DFT results

compound, system, theory, remark, result
"dimerized Ge(100) (2×1) fully covered by OH/H pairs, one per dimer, with the OH groups in line along one side of the row", "C atom (in CHO; bonded to H and O, and to O of the surface) of reacted CO (turned into CHO2 (with OH from the slab, on Ge)), coverage 0.78 × 10¹⁴ cm⁻²", r²SCAN+rVV10, other products may be lower, d(C–H) 1.10 Å; d(C–O) 1.31 Å; adsorbate–surface C–O bond length 1.22 Å; Δz above the uppermost heavy atom of the adsorbate-free surface 0.9 Å
(101) face of alpha-cristobalite SiO2 carrying 4.9 hydroxyls per square nanometre as single silanols, "C atom (in a molecule with no bond to the surface; bonded to 3 H and O; one of 3 alike) of intact adsorbed Si(nPr)(OMe)3, coverage 0.61 × 10¹⁴ cm⁻²", r²SCAN+rVV10, -, d(C–H) 1.09 Å; d(C–O) 1.44 Å; Δz above the uppermost heavy atom of the adsorbate-free surface 1.1 Å